Formula  measured  Functional  Heat of formation [eV/atom]
cassiterite (tin(IV) oxide)  formation enthalpy -138.8 kcal/mol (rutile)  DFT-PBEsol  -1.8